Computed values

amorphous SiO$_{2}$ covered with Si-CH$_{3}$ at 4.1 per 100 Å², one impact of a neutral 50 eV Ar atom, incident along the normal, on a line that passes 0.98 Å from H 1.2 Å above the top and 1.54 Å from H 1.4 Å above the top, slab at 0 K, at the moment of the greatest force on the projectile / r2SCAN molecular dynamics (remark: one trajectory, not a mean; a learned potential made the glass) / force acting on the projectile: 13.7 eV/Å / projectile–Si nearest-neighbor distance: 1.82 Å
W (Pm-3n), Br trapped at a vacancy, the lowest of the inequivalent W sites / r2SCAN+rVV10 on rescaled r2SCAN geometries (remark: not checked against measurements) / log10 of the vacancy concentration per host atom required to trap 50% of the Br at 100 °C: -109.5 / log10 of the vacancy concentration per host atom required to trap 50% of the Br at 400 °C: -61.0 / log10 of the vacancy concentration per host atom required to trap 50% of the Br at 800 °C: -38.6
polar orthorhombic (Pca21) HfO2 with Sc on 12.5% of the cation sites and compensating vacancies on 3.12% of the O sites, (001) film at 0% biaxial strain, one quasi-random Hf28Sc4O62 cell, single domain, axis 1 the long one and 3 along the polarization as counted from fluorite / LDA (remark: not checked against measurements) / effective piezoelectric coefficient d$_{33}$,f of a clamped film along the film normal: -2.38 pm/V
Cl-precovered (8.0 atoms/nm²) Si termination of tetragonal WSi$_{2}$(112) with one H adatom added, lateral cell area: 1.24 nm² / optB88-vdW//rev-vdW-DF2 (remark: the same calculation in rev-vdW-DF2 missed its lab check on clean surfaces; the surface itself rearranges; the layer rearranges into a lower form than its reference; may include a further rebuilding of the surface) / ΔE$_{form}$, H$_{2}$(g) reference: 0.14 eV / change in adsorption energy relative to the clean surface (positive = weaker binding): 0.72 eV
Ti(N(CH3)2)2Cl2 adsorbed on Si-terminated C54-TiSi2(111) precovered with 8.8 Si per nm², 1.82 nm² cell / rev-vdW-DF2 (remark: this method missed its lab check on clean surfaces; the search may have missed a lower arrangement of the layer; the clean surface's cell may differ in width; it binds differently on the clean surface) / change in adsorption energy relative to the clean surface (positive = weaker binding): 0.88 eV
gaseous GaH2Cl, name: chlorodihydridogallium / G0W0@ωB97X-D3(BJ)//ωB97X-D3(BJ) (remark: not checked against measurements) / ionization energy of occupied level 2, counted from the highest, degenerate levels grouped: 11.9 eV / ionization energy of occupied level 3, counted from the highest, degenerate levels grouped: 12.5 eV / ionization energy of occupied level 4, counted from the highest, degenerate levels grouped: 12.7 eV / ionization energy of occupied level 5, counted from the highest, degenerate levels grouped: 16.1 eV / ionization energy of occupied level 6, counted from the highest, degenerate levels grouped: 24.6 eV / ionization energy of occupied level 7, counted from the highest, degenerate levels grouped: 27.3 eV
the reaction 3 MoO2Br2(g) + 4 N2H4(g) → Mo(s) + 2 MoOBr3(g) + 4 H2(g) + 4 N2(g) + 4 H2O(g) / ωB97M(2) with measured sublimation enthalpies (remark: the same calculation in ωB97M-V missed its lab check) / Δ$_{r}$H(298 K): -3.91 eV
iridium (Ir) (#225), free-standing [110] NW (diameter 2.15 nm), 69-atom repeat unit, axial transport at 300 K / r2SCAN (remark: not checked against measurements) / Sharvin conductance: 69.7 G₀ / ballistic conductance per unit area: 1.49 ×10¹⁵ S/m² / per-area ballistic conductance ratio (G/A)/(G/A)_bulk: 0.743 / relative conductivity σ/σ$_{bulk}$ (constant-τ approximation, same τ for both): 0.468
Mg-W co-doped wurtzite AlN with 37.5% Mg and 12.5% W on the cation sites, stress-free, single Al$_{24}$Mg$_{18}$W$_{6}$N$_{48}$ special quasirandom structure, lowest-barrier path found without constraints for polarization reversal in 48 formula units / r2SCAN+rVV10 / volume per cation site (TS): 22.52 Å^3 / c/a (TS): 1.393
bare monoclinic ZrO2(-111), N atom (in C4H10N; bonded to 2 C, and to Zr of the surface) of reacted Ta(NtBu)(NEt2)3 (split into C12H29N3Ta (on O and Zr) and C4H10N (on Zr)), coverage 0.56 per nm² / r2SCAN ΔSCF on r2SCAN+rVV10 geometries (remark: not checked against measurements; other products may be lower) / N 1s core-level shift relative to N bonded to 2 C and Ta in gas-phase Ta(NtBu)(NEt2)3: -0.71 eV / initial-state part of the N 1s shift (relative to N bonded to 2 C and Ta in gaseous Ta(NtBu)(NEt2)3): 0.43 eV / final-state (screening) part of the N 1s shift (relative to N bonded to 2 C and Ta in gaseous Ta(NtBu)(NEt2)3): -1.14 eV
H at an O vacancy site in amorphous Sn Zn oxide with Sn and Zn in the atomic ratio 1:1, site mean / DD-PBE0 + transition-state theory with r2SCAN prefactors (remark: a learned potential made the glass; not checked against measurements; only 4 of 12 sites gave a value) / lg(k/s⁻¹) for the lowest-barrier H jump from metal to metal at 100 °C in charge state +1: -2.3 / lg(k/s⁻¹) for the lowest-barrier H jump from metal to metal at 250 °C in charge state +1: 2.1 / lg(k/s⁻¹) for the lowest-barrier H jump from metal to metal at 400 °C in charge state +1: 4.5
F on N's site with added H near the interface of SiO2 on the polar faces of GaN, d = 3.2 Å into GaN, interface 1: Ga-polar GaN(0001)/SiO$_{2}$ / HSE06 (remark: one site in one model; shallow levels aren't counted; its depth differs with its charge) / lowest-energy charge state with the Fermi level at the GaN valence band edge: 3 e / equilibrium charge state with E$_{F}$ at the conduction band edge of GaN: 1 e
4H-silicon carbide, C-Mg pair (C$_{Si}$–Mg$_{Si}$), 4H, charge state 0, S = 1, Si(h) and Si(k) sites, approx. C1 symmetry / HSE06 (remark: such values missed their lab check; the ground state is unsure; not corrected for spin contamination) / electron spin dipole-dipole part of the fine-structure parameter D: 1239 MHz / absolute value of the rhombic ZFS parameter E (spin-spin part): 268 MHz
CH$_{3}$OH* → CH$_{3}$O* + H* on Ru(10$\bar{1}$5) precovered with 8.9 O/nm², lateral cell area: 1.35 nm² / RPBE//rev-vdW-DF2 (remark: not checked against measurements; the layer rearranges into a higher form than its reference, and a lower one may exist; the search may have missed a lower arrangement of the layer) / reaction energy relative to isolated adsorbed species, without coadsorbate interactions: 0.44 eV
shorted thin-film capacitor of wurtzite-structured Al$_{0.86}$Sc$_{0.14}$N(0001) with N-terminated TaN(111) as top and bottom electrodes, 8-cation-layer film, minority cations ordered in zigzag chains, NaCl-type TaN electrodes strained to the film's lattice, monodomain, sharp interfaces / r2SCAN+rVV10 (remark: the same calculation in HSE06 missed its lab check; an electrode reconstructed) / electron barrier height for polarization directed away from the interface: 2.35 eV / electron barrier height for polarization directed toward the interface: 2.30 eV / hole SBH at the interface on the tail side of the polarization vector: 1.52 eV / p-type Schottky barrier with polarisation pointing towards the interface: 1.57 eV
Al1 Sc1 (#221), Mo diffusing by the vacancy mechanism, Mo on an Sc site next to an Sc vacancy, the lowest-energy complex having Mo shifted to Al's site, μ limits set by elemental references or spontaneous vacancies, other phases excluded / RPBE on r2SCAN geometries (remark: the same calculation in r2SCAN missed its lab check; the whole cell distorts, so it may depend on the cell's size; diffusion in real samples may be far faster) / diffusion activation energy at the equilibrium vacancy concentration under Sc-rich conditions: 2.21 eV / diffusion activation energy at the equilibrium vacancy concentration under Al-rich conditions: 1.34 eV
Mo_6 adsorbed on pristine β-Si$_{3}$N$_{4}$(0001), lowest-energy structure found, unreacted with the surface / r2SCAN+rVV10 (remark: this method missed its lab check; includes a change of depth between the clusters; the surface is metastable, as it has a lower form; the flat form isn't level) / E_4 + E_2 − E$_{N}$ (adsorbed clusters, N the total number of atoms): -0.92 eV
gaseous Sc(SiH3)3, name: tris(silyl)scandium / G0W0@ωB97X-D3(BJ)//ωB97X-D3(BJ) (remark: not checked against measurements) / ionization energy of occupied level 1, counted from the highest, degenerate levels grouped: 8.8 eV / ionization energy of occupied level 2, counted from the highest, degenerate levels grouped: 10.2 eV / ionization energy of occupied level 3, counted from the highest, degenerate levels grouped: 12.2 eV / ionization energy of occupied level 4, counted from the highest, degenerate levels grouped: 17.3 eV
CCHCHCO(ads) → CHCHC(ads) + CO(ads) on Pt(111) / optB88-vdW//rev-vdW-DF2 (remark: not checked against measurements) / reaction energy relative to isolated adsorbed species, without coadsorbate interactions: -0.28 eV
insertion reaction RuF5 + SiF2 → Ru(SiF3)F4 in the gas phase / ωB97M-V//ωB97X-D3(BJ) (remark: this method missed its lab check on transition metals' reaction enthalpies; a species has a lower, rearranged form) / enthalpy of reaction at 298 K: -413.1 kJ mol⁻¹ / Gibbs free energy change for the reaction at 100 °C and 1 bar: -350.2 kJ mol⁻¹ / Gibbs free energy change for the reaction at 200 °C and 1 bar: -332.3 kJ mol⁻¹ / Gibbs free energy change for the reaction at 300 °C and 1 bar: -314.5 kJ mol⁻¹ / Gibbs free energy change for the reaction at 400 °C and 1 bar: -296.7 kJ mol⁻¹
single H atom on NiSi(111) (Ni/Si termination) with 7.8 preadsorbed Ni per nm², lateral cell area: 1.16 nm² / rev-vdW-DF2 (remark: this method missed its lab check on clean surfaces) / ΔE$_{form}$, H$_{2}$(g) reference: -0.64 eV / change in adsorption energy relative to the clean surface (positive = weaker binding): -0.03 eV
amorphous In-Zn-O with In:Zn = 2:1, In atom (bonded to 5 O; 2.75 Å from the defect) at two interstitial H from a split H2 (charge 0; as one H on metal and a hydroxyl; the metals nearest to either H are Zn at 1.6 Å, Zn at 2.4 Å, In at 2.5 Å, Zn at 2.6 Å and In at 2.7 Å) / LAK on r2SCAN geometries (remark: such values missed their lab check, which had only other elements; a learned potential made the glass; the sign means little, as η is near 1) / QCC C_Q for In-115: 222 MHz
amorphous In-Zn-O with In:Zn = 1:5, Zn atom (with a share of the trapped electrons; neighbours O at 1.97, 2.00 and 2.07 Å; nearest metal Zn at 2.51 Å; 1.81 Å from the defect) at an O vacancy (charge 0; the missing O was bonded to 4 Zn; nearest metals Zn at 1.6 Å, Zn at 1.8 Å, Zn at 1.8 Å, Zn at 2.2 Å and Zn at 2.7 Å) / LAK ΔSCF on r2SCAN geometries (remark: not checked against measurements; a learned potential made the glass; it may ionize in a larger cell) / E$_{B}$(Zn 2p) − ⟨E$_{B}$(Zn 2p, defect-free film)⟩: -0.16 eV
Mn in place of Ir at the IrAl(110) / TaN(0001) (WC-type, Ta-terminated) coincidence interface, Γ = 1/1.14 atoms/nm², 9:16 interface supercell, twisted by 5.9°, TaN lattice strained -0.4% and -4.2% / PBEsol (remark: the same calculation in r2SCAN missed its lab check; an idealized interface, with no sites tried inside the TaN; the conductor would break within itself first) / Rice-Wang change in work of separation per solute atom, solute on the IrAl fracture surface (negative if embrittling): -0.21 eV